Relaxed structures from a DFT study of these cases:
- N on O's site with added H near the interface of amorphous Al2O3 on amorphous InGaZnO4
- N on O's site near the interface of amorphous Al2O3 on amorphous InGaZnO4

They can include metastable forms and reference structures, such as a clean host or a free molecule. Learned potentials proposed many of the starting structures, and made any amorphous part.

A periodic cell (Al52Ga20HIn20NO157Zn20, charge +4), relaxed in r2SCAN:
271
Lattice="11 0 0 0 11 0 0 0 25.6374" pbc="T T T"
Ga 8.258 3.687 0.281
O 7.527 9.512 0.259
O 0.266 9.954 0.268
In 2.547 3.936 0.462
Zn 3.55 0.452 0.619
Zn 6.882 0.289 0.668
O 5.703 7.181 0.677
In 3.57 7.48 1.036
In 9.385 9.117 1.002
O 9.007 5.21 1.12
Ga 5.679 5.288 1.063
In 10.919 6.156 1.055
O 1.376 7.711 1.106
O 5.89 3.201 1.242
O 3.824 5.344 1.34
O 8.983 2.551 1.619
Zn 10.846 2.928 1.613
O 3.325 9.777 1.581
O 3.331 2.143 1.729
O 0.465 1.042 1.796
Zn 1.454 9.603 1.837
O 0.919 4.441 2.087
O 5.771 0.286 2.372
O 9.596 7.529 2.454
O 8.805 10.55 2.539
Ga 5.38 2.08 2.558
O 6.393 5.537 2.852
Zn 8.432 5.821 2.903
Ga 10.373 0.335 3.076
O 4.299 7.655 3.055
Ga 2.66 1.925 3.413
Zn 8.49 2.819 3.41
O 0.376 9.736 3.473
In 4.249 9.834 3.457
O 0.997 6.738 3.644
Ga 1.251 4.912 3.827
Zn 4.927 4.736 3.929
Ga 10.676 7.991 3.874
O 6.929 1.97 4.045
O 4.409 2.715 4.081
In 7.339 10.859 4.066
O 2.875 0.315 4.179
O 9.297 4.349 4.248
Zn 2.834 7.107 4.172
In 6.067 7.303 4.22
O 1.467 2.965 4.322
O 6.012 9.354 4.436
O 9.966 1.375 4.536
O 3.101 5.165 4.47
O 8.002 6.895 4.897
Zn 1.579 10.114 5.024
O 2.945 8.784 5.062
Zn 10.624 3.155 5.307
O 6.252 4.311 5.433
Ga 5.729 2.526 5.487
O 0.67 4.905 5.748
O 10.601 8.198 5.672
In 8.277 5.03 5.928
O 8.367 10.293 5.881
In 2.483 3.887 6.047
O 5.082 6.807 6.048
O 5.836 0.72 6.08
H 4.962 0.287 6.321
In 9.918 0.542 6.59
In 8.721 8.203 6.607
Zn 0.291 6.574 6.654
O 0.845 10.648 6.75
In 3.849 8.242 6.86
O 9.936 2.628 7.091
N 4.527 3.016 7.175
O 3.944 10.372 7.232
O 1.846 2.455 7.326
O 4.165 4.298 7.337
Zn 5.8 5.517 7.309
O 9.439 6.238 7.308
Zn 2.5 0.69 7.389
O 1.76 7.599 7.541
O 7.043 8.595 7.746
In 6.884 10.674 7.69
O 7.485 4.383 7.783
Ga 0.808 9.192 7.938
O 8.733 0.452 8.354
O 10.099 8.844 8.48
In 8.217 2.569 8.61
O 6.311 1.64 8.739
In 0.371 2.992 8.812
Ga 4.619 2.275 8.931
Zn 8.678 5.478 8.997
O 4.258 8.233 8.952
O 5.821 5.994 9.194
Ga 4.033 10.071 9.153
O 3.473 0.894 9.304
O 1.983 9.618 9.345
O 0.286 1.001 9.454
Zn 2.238 7.542 9.561
O 9.568 3.82 9.677
In 6.353 8.02 9.656
O 5.897 10.208 9.673
O 1.702 4.001 10.003
Ga 9.955 7.904 10.098
O 8.298 7.007 10.196
O 4.44 3.462 10.309
Zn 1.84 0.25 10.367
In 9.678 0.191 10.432
O 0.459 6.91 10.353
Ga 4.712 5.294 10.457
Zn 6.414 0.857 10.661
O 8.161 1.626 10.657
O 3.233 6.45 10.773
Ga 2.794 3.088 11.223
O 9.758 9.325 11.291
In 1.171 5.401 11.656
O 2.261 1.444 11.758
In 9.23 2.986 11.803
O 3.367 9.431 11.813
O 5.478 5.943 12.039
Zn 7.57 6.351 12.035
Ga 4.238 7.549 11.992
O 5.889 8.502 11.981
O 5.344 1.171 12.184
O 0.057 3.659 12.324
O 10.198 0.981 12.445
O 2.862 4.324 12.538
O 8.184 4.632 12.454
Zn 4.912 10.341 12.567
Ga 0.946 1.269 13.019
Ga 9.813 8.962 13.123
O 8.307 7.806 13.234
Ga 2.275 9.122 13.326
O 0.545 8.292 13.419
Zn 4.387 4.888 13.491
O 3.254 7.39 13.497
Ga 6.024 2.009 13.651
O 7.897 2.192 13.714
O 0.523 5.659 13.659
Ga 6.693 8.472 13.804
O 1.536 10.765 13.887
O 5.928 3.812 13.953
Al 0.068 4.03 14.142
Al 7.762 4.112 14.091
O 6.247 10.227 14.093
O 0.784 2.405 14.396
O 9.518 10.014 14.593
Al 0.632 7.023 14.681
In 9.349 1.116 14.854
O 9.419 3.835 14.886
O 7.455 5.636 15.046
O 3.145 9.28 15.082
O 5.726 7.654 15.239
O 5.351 1.493 15.339
O 4.141 5.731 15.329
Al 3.657 7.554 15.327
O 10.203 7.299 15.649
Al 1.971 10.476 15.639
O 1.989 6.813 15.736
Al 6.191 10.974 15.703
O 3.068 3.429 15.77
Al 5.829 5.77 15.861
O 0.684 4.295 16.015
Al 1.405 2.545 16.099
Al 2.463 5.082 16.068
Al 8.635 6.548 16.066
Al 9.829 9.044 16.101
O 7.837 0.359 16.24
O 2.263 1.037 16.296
O 8.17 8.312 16.338
Al 4.602 2.798 16.376
O 0.487 9.714 16.352
O 10.515 1.91 16.553
Al 9.781 3.61 16.706
O 5.744 4.152 16.752
O 5.53 9.797 16.816
Al 6.517 8.277 16.958
O 8.925 5.199 17.215
O 8.063 2.859 17.266
O 3.96 7.7 17.291
O 6.657 6.444 17.385
Al 7.259 4.373 17.639
O 2.734 10.203 17.689
Al 7.892 1.199 17.801
O 2.502 5.244 17.841
O 4.303 1.98 17.898
Al 4.188 9.347 17.859
O 1.546 2.623 18.049
Al 2.647 1.096 18.132
Al 0.995 9.631 18.063
Al 2.726 6.911 18.323
O 10.331 3.571 18.507
O 10.166 9.137 18.504
Al 10.877 1.821 18.627
O 1.365 7.991 18.559
O 6.475 0.579 18.655
Al 1.168 4.328 18.664
O 6.751 8.547 18.735
O 0.868 0.241 18.823
O 9.312 0.858 18.78
O 0.131 5.786 18.948
Al 9.443 5.085 19.224
Al 7.201 6.834 19.17
Al 10.692 7.493 19.249
O 7.46 4.801 19.346
O 8.951 6.884 19.344
Al 5.11 1.574 19.455
O 4.551 9.393 19.643
Al 9.468 10.331 19.642
Al 6.378 10.024 19.797
O 3.344 0.949 19.873
O 3.457 6.774 19.933
O 0.44 1.949 20.438
O 5.967 2.864 20.447
O 1.889 4.266 20.351
O 5.948 6.444 20.377
O 7.991 10.209 20.517
Al 0.966 0.232 20.706
Al 4.835 7.816 20.741
Al 6.143 4.676 20.799
O 5.567 0.41 20.892
O 2.084 9.81 20.857
Al 3.766 10.546 20.935
O 9.74 4.745 20.952
Al 2.955 5.51 21.047
O 0.107 7.514 20.997
O 10.455 10.359 21.066
Al 1.301 3.015 21.474
O 6.176 8.838 21.492
O 4.37 4.625 21.666
Al 6.577 1.719 21.794
Al 0.033 5.784 21.82
Al 1.684 8.233 21.775
O 3.599 8.234 22.017
O 1.791 6.321 22.119
Al 7.591 9.653 22.139
O 8.249 2.363 22.225
O 7.175 4.877 22.32
Al 8.845 4.184 22.391
O 0.978 0.51 22.531
O 2.687 2.483 22.51
O 0.422 3.995 22.622
O 3.864 10.955 22.761
Al 4.134 3.398 22.923
Al 10.603 10.268 22.86
O 7.029 0.154 23.036
O 9.055 9.099 22.991
O 5.6 2.424 23.134
O 9.784 5.957 23.105
Al 2.46 0.875 23.296
O 0.769 8.898 23.27
Al 4.152 7.938 23.637
Al 6.572 5.771 23.73
O 5.018 6.459 23.677
Al 9.259 7.483 23.747
Al 5.361 10.855 23.72
Al 8.634 1.661 23.826
O 9.985 0.542 24.199
O 9.294 3.529 24.204
O 7.58 7.171 24.231
Al 0.072 3.944 24.31
O 5.358 9.154 24.26
O 4.047 3.475 24.707
O 2.825 8.08 24.76
O 2.133 0.579 24.969
Al 5.7 2.661 25.027
Al 1.045 8.428 24.995
O 6.663 4.59 25.114
O 5.186 0.822 25.227
O 7.476 1.959 25.167
O 1 5.168 25.158
O 10.259 7.701 25.208
Al 6.538 8.234 25.213
O 0.582 2.615 25.378
Al 0.432 0.775 25.502

A periodic cell (Al52Ga20HIn20NO157Zn20, charge +2), relaxed in r2SCAN:
271
Lattice="11 0 0 0 11 0 0 0 25.6374" pbc="T T T"
Ga 8.251 3.69 0.334
O 7.566 9.499 0.25
O 0.274 9.929 0.252
In 2.551 3.945 0.481
Zn 6.898 0.269 0.627
Zn 3.529 0.548 0.65
O 5.713 7.197 0.658
In 3.584 7.495 1.04
In 9.412 9.091 1.031
O 8.999 5.226 1.13
Ga 5.7 5.314 1.059
In 10.936 6.146 1.101
O 1.395 7.715 1.113
O 5.919 3.186 1.238
O 3.847 5.363 1.323
O 3.122 2.21 1.639
Zn 10.875 2.904 1.623
O 3.364 9.821 1.568
O 8.977 2.566 1.674
O 0.398 1 1.753
Zn 1.49 9.626 1.817
O 0.894 4.45 2.127
O 5.902 0.288 2.379
O 9.651 7.514 2.483
O 8.859 10.484 2.603
Ga 5.788 2.098 2.658
O 6.423 5.545 2.833
Zn 8.48 5.773 2.96
O 4.328 7.671 3.044
Ga 10.42 0.297 3.11
Ga 2.816 2.01 3.41
In 4.284 9.843 3.448
Zn 8.735 2.776 3.547
O 0.454 9.728 3.489
O 1.05 6.721 3.674
O 4.568 2.709 3.948
Zn 4.956 4.73 3.906
Ga 1.3 4.883 3.877
Ga 10.746 7.986 3.898
O 7.084 1.975 4.108
In 7.386 10.823 4.106
O 2.957 0.365 4.152
Zn 2.888 7.093 4.193
In 6.084 7.281 4.239
O 1.579 2.983 4.342
O 9.401 4.399 4.291
O 6.034 9.336 4.434
O 3.158 5.161 4.483
O 10.066 1.382 4.557
O 8.01 6.883 4.933
O 2.959 8.808 5.037
Zn 1.654 10.201 5.027
O 6.306 4.335 5.399
Ga 5.727 2.572 5.545
Zn 10.84 3.093 5.485
O 10.601 8.186 5.691
O 0.746 4.912 5.802
O 8.398 10.294 5.912
O 5.872 0.693 6.021
In 8.314 4.989 5.962
O 5.08 6.842 6.057
H 4.981 0.298 6.25
In 2.579 3.911 6.173
In 9.898 0.572 6.647
In 8.714 8.195 6.62
Zn 0.296 6.569 6.667
O 0.823 10.669 6.733
In 3.846 8.279 6.846
N 4.35 2.848 6.905
O 9.699 2.664 7.06
O 1.437 2.454 7.163
O 3.88 10.437 7.194
Zn 2.464 0.843 7.325
Zn 5.737 5.47 7.301
O 9.444 6.238 7.343
O 4.16 4.323 7.482
O 1.762 7.627 7.543
In 6.844 10.709 7.706
O 7.432 4.421 7.811
O 7.042 8.641 7.77
Ga 0.803 9.211 7.905
O 8.684 0.453 8.406
O 10.103 8.856 8.482
In 8.139 2.596 8.626
O 6.247 1.681 8.717
Ga 4.562 2.396 8.713
In 0.278 3.045 8.824
O 4.21 8.303 8.935
Zn 8.588 5.524 9.008
Ga 3.962 10.159 9.098
O 3.392 1.016 9.227
O 5.823 6.064 9.216
O 1.952 9.671 9.336
O 0.158 1.064 9.493
Zn 2.247 7.584 9.556
O 9.504 3.856 9.689
In 6.298 8.076 9.653
O 5.809 10.266 9.683
O 1.704 3.971 9.978
Ga 9.964 7.914 10.094
O 4.47 3.453 10.241
O 8.291 7.052 10.211
Zn 1.756 0.327 10.283
Ga 4.712 5.293 10.43
O 0.471 6.928 10.367
In 9.578 0.204 10.468
Zn 6.274 0.984 10.624
O 8.083 1.657 10.695
O 3.224 6.451 10.757
Ga 2.84 3.045 11.158
O 9.771 9.337 11.304
In 1.208 5.381 11.627
O 2.232 1.429 11.728
In 9.202 3.016 11.792
O 3.358 9.398 11.832
O 5.455 5.938 12.04
Zn 7.535 6.36 12.005
Ga 4.221 7.537 11.995
O 5.878 8.5 11.982
O 5.275 1.191 12.215
O 0.026 3.686 12.298
O 10.158 1.008 12.515
O 2.894 4.284 12.478
O 8.139 4.64 12.453
Zn 4.912 10.336 12.53
Ga 0.944 1.269 13.016
Ga 9.805 8.936 13.125
O 8.292 7.796 13.232
Ga 2.264 9.114 13.329
O 0.539 8.277 13.43
Zn 4.367 4.889 13.483
O 3.245 7.366 13.508
Ga 5.987 2.018 13.669
O 7.856 2.199 13.736
O 0.604 5.64 13.659
Ga 6.68 8.465 13.8
O 1.518 10.76 13.893
O 5.902 3.819 13.982
Al 0.078 4.029 14.115
Al 7.746 4.109 14.091
O 6.237 10.222 14.087
O 0.876 2.453 14.358
O 9.508 9.986 14.594
Al 0.638 7.004 14.685
In 9.323 1.09 14.815
O 9.427 3.842 14.855
O 7.445 5.626 15.05
O 3.13 9.266 15.084
O 5.718 7.645 15.236
O 4.131 5.72 15.338
Al 3.649 7.54 15.332
O 5.335 1.481 15.358
O 10.193 7.274 15.634
Al 1.959 10.465 15.645
Al 6.178 10.96 15.699
O 3.068 3.423 15.788
O 1.983 6.807 15.758
Al 5.821 5.749 15.863
O 0.674 4.286 16.03
Al 1.402 2.536 16.087
Al 2.455 5.072 16.081
Al 8.625 6.531 16.074
Al 9.825 9.021 16.1
O 7.827 0.332 16.23
O 2.257 1.026 16.297
O 8.167 8.296 16.341
Al 4.594 2.788 16.396
O 0.48 9.695 16.357
O 10.513 1.894 16.487
Al 9.79 3.594 16.681
O 5.738 4.138 16.768
O 5.519 9.781 16.811
Al 6.51 8.263 16.956
O 8.059 2.83 17.238
O 8.913 5.168 17.199
O 3.958 7.684 17.296
O 6.653 6.435 17.379
Al 7.266 4.341 17.638
O 2.727 10.189 17.685
Al 7.89 1.175 17.788
O 4.293 1.968 17.915
O 2.515 5.224 17.851
Al 4.18 9.331 17.861
O 1.532 2.609 18.046
Al 2.634 1.081 18.139
Al 0.987 9.612 18.072
Al 2.723 6.893 18.334
O 10.314 3.539 18.494
O 10.168 9.121 18.512
O 6.472 0.562 18.648
Al 10.876 1.812 18.645
O 1.369 7.978 18.562
Al 1.154 4.327 18.657
O 6.744 8.534 18.729
O 0.866 0.231 18.821
O 9.314 0.836 18.762
O 0.118 5.773 18.884
Al 9.452 5.077 19.21
Al 7.201 6.818 19.164
O 7.459 4.771 19.34
O 8.941 6.866 19.322
Al 10.693 7.465 19.265
Al 5.107 1.549 19.468
O 4.543 9.371 19.639
Al 9.465 10.314 19.645
Al 6.371 10.002 19.8
O 3.334 0.921 19.879
O 3.45 6.757 19.945
O 0.44 1.938 20.44
O 1.873 4.261 20.354
O 5.945 6.418 20.363
O 5.977 2.834 20.454
O 7.985 10.203 20.515
Al 0.962 0.22 20.71
Al 4.834 7.79 20.741
Al 6.147 4.652 20.797
O 2.065 9.786 20.85
O 5.558 0.384 20.885
O 9.761 4.739 20.936
Al 3.749 10.507 20.943
O 0.1 7.503 20.997
Al 2.945 5.495 21.068
O 10.441 10.373 21.069
Al 1.287 3.013 21.481
O 6.186 8.81 21.472
O 4.374 4.6 21.655
Al 6.59 1.69 21.811
Al 0.048 5.804 21.805
Al 1.66 8.192 21.766
O 3.604 8.25 22.009
Al 7.585 9.639 22.138
O 8.262 2.359 22.235
O 1.811 6.295 22.16
O 7.185 4.869 22.313
Al 8.873 4.206 22.386
O 0.98 0.497 22.528
O 2.682 2.481 22.513
O 0.398 3.971 22.634
O 3.854 10.95 22.761
Al 4.138 3.387 22.927
Al 10.6 10.256 22.86
O 6.994 0.13 23.017
O 9.051 9.091 22.992
O 5.603 2.409 23.136
O 9.787 5.944 23.097
Al 2.453 0.872 23.3
O 0.763 8.882 23.271
O 5.028 6.456 23.64
Al 4.153 7.93 23.628
Al 6.578 5.764 23.722
Al 9.274 7.472 23.748
Al 5.345 10.85 23.725
Al 8.688 1.72 23.848
O 9.987 0.537 24.192
O 9.286 3.543 24.222
O 7.588 7.164 24.218
O 5.368 9.146 24.25
Al 0.068 3.948 24.326
O 4.059 3.477 24.706
O 2.833 8.074 24.758
O 2.123 0.566 24.964
Al 5.704 2.654 25.034
Al 1.05 8.411 24.995
O 6.663 4.594 25.114
O 5.186 0.818 25.232
O 7.492 1.952 25.17
O 1.002 5.159 25.183
O 10.267 7.675 25.216
Al 6.56 8.237 25.2
O 0.542 2.599 25.368
Al 0.421 0.763 25.5

A periodic cell (Al52Ga20HIn20NO157Zn20, charge +4, net moment 2 μB), relaxed in r2SCAN:
271
Lattice="11 0 0 0 11 0 0 0 25.6374" pbc="T T T"
Ga 8.388 3.625 0.206
O 0.304 10.089 0.174
O 7.534 9.517 0.286
In 2.607 3.885 0.51
Zn 3.606 0.431 0.626
Zn 6.889 0.298 0.725
O 5.705 7.182 0.718
Ga 5.8 5.279 0.984
In 3.564 7.497 1.046
In 9.423 9.191 1.009
In 10.95 6.118 1.15
O 1.365 7.756 1.13
O 5.825 3.177 1.174
O 9.031 5.161 1.179
O 3.908 5.285 1.418
O 9.134 2.471 1.516
Zn 0.016 2.676 1.499
O 3.299 9.789 1.621
O 3.337 2.101 1.794
Zn 1.401 9.763 1.796
O 0.985 4.274 2.157
O 5.726 0.281 2.389
O 0.786 1.042 2.377
O 9.566 7.557 2.424
Ga 5.314 2.087 2.523
O 8.875 10.592 2.578
O 6.388 5.477 2.825
Zn 8.451 5.806 2.939
O 4.234 7.597 3.069
Ga 10.393 0.279 3.328
Ga 2.313 1.683 3.281
Zn 8.743 2.866 3.31
Zn 4.54 4.743 3.292
In 4.306 9.775 3.437
O 0.415 9.658 3.531
O 0.88 6.62 3.577
O 7.064 2.097 3.724
Ga 1.211 4.815 3.926
Ga 10.605 7.943 3.882
O 4.522 2.88 4.062
Zn 2.651 7.192 4.112
In 6.108 7.231 4.112
In 7.327 10.938 4.12
O 3.022 0.315 4.336
O 9.432 4.344 4.333
O 6.094 9.278 4.322
O 1.554 2.875 4.463
O 3.098 5.269 4.462
O 9.882 1.421 4.662
O 8.018 6.824 4.839
O 3.003 8.767 5.131
Zn 1.565 10.025 5.139
Ga 6.038 2.634 5.195
Zn 10.717 3.135 5.45
O 6.273 4.344 5.693
H 4.439 6.075 5.679
O 10.594 8.079 5.668
O 6.008 0.887 5.8
In 2.807 3.756 5.932
O 0.875 4.812 5.89
O 8.39 10.238 5.853
Zn 4.003 0.573 6.035
In 8.34 5.051 5.98
O 5.053 6.755 6.011
In 9.84 0.531 6.711
Zn 0.36 6.517 6.717
In 8.758 8.226 6.676
O 0.729 10.669 6.705
O 3.551 2.196 6.98
In 3.79 8.169 7.001
O 10.133 2.606 7.224
O 4.403 10.193 7.296
O 9.485 6.236 7.363
Zn 5.854 5.151 7.523
O 1.693 7.731 7.547
N 3.822 4.794 7.593
In 6.631 10.662 7.562
O 6.998 8.556 7.693
O 7.623 4.363 7.865
Ga 0.784 9.33 7.965
O 3.144 5.7 8.075
O 8.504 0.47 8.335
O 10.071 8.898 8.509
O 6.074 1.731 8.557
Ga 4.329 2.284 8.65
In 8.033 2.518 8.702
In 0.175 2.974 9.039
Zn 8.712 5.488 9.081
O 4.217 8.218 9.071
Ga 4.021 10.09 9.212
O 5.834 5.981 9.262
O 1.981 9.63 9.356
O 0.076 0.942 9.465
O 3.565 0.865 9.539
Zn 2.18 7.584 9.617
In 6.354 8.041 9.641
O 5.915 10.204 9.699
O 9.405 3.772 9.8
O 1.729 3.838 9.944
O 4.409 3.451 10.125
Ga 9.96 7.907 10.105
Zn 1.753 0.325 10.211
O 8.292 7.033 10.213
O 0.421 6.841 10.335
In 9.46 0.161 10.476
Zn 6.108 0.983 10.539
Ga 4.649 5.277 10.479
O 7.957 1.605 10.704
O 3.155 6.428 10.824
Ga 2.899 2.934 11.175
O 9.768 9.317 11.313
In 1.235 5.33 11.635
O 2.12 1.401 11.717
O 3.374 9.391 11.833
In 9.1 2.96 11.87
Zn 7.505 6.356 12.026
Ga 4.211 7.541 12.01
O 5.88 8.474 12.007
O 5.421 5.925 12.056
O 5.212 1.222 12.208
O 10.951 3.712 12.285
O 2.939 4.223 12.434
O 10.083 1.005 12.494
O 8.085 4.636 12.481
Zn 4.924 10.343 12.535
Ga 0.869 1.244 13.01
Ga 9.797 8.912 13.132
O 8.285 7.78 13.249
Ga 2.257 9.118 13.317
O 0.537 8.248 13.396
Zn 4.345 4.888 13.511
O 3.232 7.375 13.526
Ga 5.967 2.021 13.652
O 7.842 2.207 13.747
O 0.719 5.589 13.69
Ga 6.672 8.467 13.806
O 1.46 10.741 13.88
O 5.872 3.811 14.022
Al 0.04 4.027 14.103
Al 7.709 4.122 14.125
O 6.243 10.232 14.084
O 0.793 2.432 14.358
O 9.503 9.987 14.584
Al 0.662 6.995 14.665
In 9.312 1.091 14.834
O 9.404 3.872 14.871
O 7.421 5.635 15.079
O 3.119 9.29 15.081
O 5.327 1.486 15.344
O 4.115 5.733 15.345
Al 3.638 7.56 15.339
O 5.714 7.66 15.256
O 10.196 7.27 15.585
Al 1.927 10.472 15.618
Al 6.176 10.975 15.693
O 3.039 3.429 15.757
O 1.971 6.832 15.79
Al 5.799 5.776 15.892
Al 1.373 2.539 16.078
O 0.647 4.279 16.065
Al 2.435 5.082 16.069
Al 8.641 6.527 16.055
Al 9.824 9.011 16.072
O 7.826 0.347 16.233
O 2.222 1.028 16.281
Al 4.591 2.819 16.349
O 8.18 8.285 16.354
O 0.465 9.697 16.356
O 10.492 1.901 16.52
Al 9.791 3.619 16.699
O 5.725 4.159 16.785
O 5.528 9.8 16.819
Al 6.517 8.275 16.958
O 8.057 2.865 17.25
O 8.922 5.198 17.221
O 3.954 7.707 17.29
O 6.635 6.449 17.412
Al 7.262 4.381 17.643
O 2.715 10.211 17.697
Al 7.904 1.207 17.779
O 2.511 5.232 17.838
Al 4.171 9.353 17.841
O 4.282 1.977 17.857
Al 2.64 1.093 18.106
O 1.525 2.6 18.06
Al 0.975 9.619 18.062
Al 2.713 6.906 18.306
O 10.318 3.546 18.529
O 10.171 9.119 18.526
O 6.481 0.594 18.635
Al 10.877 1.816 18.647
Al 1.154 4.337 18.639
O 1.377 8.003 18.59
O 6.764 8.564 18.733
O 9.308 0.858 18.787
O 0.849 0.223 18.855
O 0.124 5.78 18.925
Al 7.221 6.848 19.169
Al 9.457 5.081 19.257
Al 10.701 7.475 19.288
Al 5.1 1.588 19.395
O 7.468 4.795 19.356
O 8.953 6.874 19.387
O 4.552 9.406 19.631
Al 9.475 10.321 19.631
O 3.371 0.942 19.844
Al 6.392 10.044 19.762
O 3.46 6.779 19.915
O 1.915 4.267 20.318
O 5.917 2.908 20.382
O 5.96 6.467 20.374
O 0.473 1.915 20.519
O 8 10.183 20.515
Al 0.965 0.222 20.718
Al 4.82 7.815 20.715
Al 6.146 4.71 20.77
O 5.606 0.442 20.871
Al 3.806 10.555 20.905
O 9.775 4.701 20.989
Al 2.956 5.52 21.037
O 0.127 7.527 21.015
O 2.104 9.874 20.978
O 10.463 10.382 21.068
Al 1.348 3.052 21.457
O 6.131 8.849 21.496
Al 6.516 1.811 21.696
O 4.38 4.642 21.663
Al 0.064 5.805 21.827
Al 1.692 8.169 21.784
O 3.603 8.189 22.022
Al 7.581 9.572 22.103
O 8.186 2.314 22.211
O 1.83 6.291 22.154
O 7.186 4.862 22.297
O 2.742 2.419 22.431
Al 8.847 4.13 22.402
O 0.53 3.998 22.651
O 3.956 10.903 22.722
O 0.929 0.458 22.838
Al 10.51 10.075 22.793
Al 4.133 3.411 22.904
O 9.026 8.961 22.917
O 7.078 0.06 23.094
O 5.596 2.42 23.11
O 9.858 5.96 23.136
Al 2.589 0.838 23.243
O 0.753 8.827 23.282
Al 4.157 7.875 23.636
Al 8.37 1.323 23.695
Al 6.603 5.747 23.714
O 5.035 6.407 23.737
Al 5.396 10.781 23.74
Al 9.279 7.425 23.796
O 9.795 0.339 24.017
O 9.309 3.625 24.168
Al 0.077 3.9 24.302
O 7.594 7.136 24.278
O 5.359 9.096 24.285
O 4.043 3.466 24.69
Al 0.481 0.673 24.756
O 2.829 8.037 24.772
O 2.293 0.61 24.926
Al 5.717 2.642 25.008
Al 1.045 8.418 25.012
O 7.489 1.925 25.139
O 6.725 4.562 25.089
O 5.223 0.791 25.21
O 0.486 2.414 25.239
Al 6.562 8.217 25.246
O 1.009 5.034 25.28
O 10.268 7.726 25.257
